crystal  symmetry  case  method  remark  result
GaAs  F-43m  Fe on Ga's site at the Ga core of the 30° Shockley partial, Burgers vector 1/6⟨112⟩, line along ⟨110⟩, glide plane (111), core structure: glide set, with its core atoms paired along the line, one defect per 16.0 Å of line  HSE06 on r2SCAN geometries  not checked against measurements; includes the potential of a charged line, which depends on the cell  charge transition level ε(+1/-1) at the dislocation core, relative to the bulk VBM 0.69 eV
SiC  P63mc  V on Si's site at the C core of the basal 90° Shockley partial, 4H polytype, Burgers vector 1/3⟨1-100⟩, line along ⟨11-20⟩, glide plane (0001), core structure: glide set, with the double-period reconstruction, one defect per 12.3 Å of line  r²SCAN  not checked against measurements  charge transition level ε(+1/0) at the dislocation core, relative to the bulk VBM 0.66 eV; charge transition level ε(0/-1) at the dislocation core, relative to the bulk VBM 1.63 eV; +1/0 charge-state transition energy in the bulk crystal, away from the dislocation, referenced to the bulk valence band edge 0.98 eV; 0/-1 charge-state transition energy in the bulk crystal, away from the dislocation, referenced to the bulk valence band edge 1.76 eV